Zr8Rh4B19 (P-3m1, #164) by r²SCAN -> formation energy from the elements -0.86 eV/atom
ScNbFeAl3 (R-3m, #166) by r²SCAN -> D_calc 4.74 g/cm3, atomization energy per atom 4.73 eV/atom, N(E_F) 0.457 per eV per atom
K2CuCrF6 (Fm-3m, #225) by r2SCAN+U -> D_calc 3.76 g/cm3, decomposition energy ΔE_d (compound minus competing phases) 54 meV atom⁻¹
YAu3Zn2 (Pmmn, #59) by r²SCAN -> volume 18.3 Å³/atom
Ni24Ge7S6 (P1, #1) by r2SCAN+rVV10 (remark: the magnetic order is undecided) -> maximum on-site magnetic moment 0.29 μB, μ_0M 0.04 T, unsigned degree of spin polarisation at E_F 7 %, FM stabilisation energy against the most favourable competing order 0.0 meV per magnetic atom
RbHf2P3 (P-3m1, #164) by r²SCAN -> calculated energy band gap 0.00 eV
ordered ScAs0.5P0.5 (I4_1/amd, #141) by r²SCAN -> volume 19.7 Å³/atom
Zr3GeO8 (I-42m, #121) by DD-r2SCANH with spin-orbit coupling -> smallest vertical gap relative to the band gap E_g, both from DD-r2SCANH 0.19 eV
ZnWN2 (R3m) by HSE06 -> calculated energy band gap 0.41 eV
HgCd2SeS2 (Cmc2_1, #36) by r2SCAN+rVV10 -> modulus of rigidity (G) 14 GPa, E-modulus 40 GPa
Bi2CoO6 (P42/mnm) by r2SCAN+U -> D_calc 8.30 g/cm3, N(E_F) 0.136 per eV per atom
Y2ZrN3 (I4/mmm) by r²SCAN -> bulk modulus B_0 194 GPa